Computed values

Ti₃O₃N₂ (Amm2, orthorhombic)
functional: HSE06 hybrid DFT
ΔHf: -2.50 eV/atom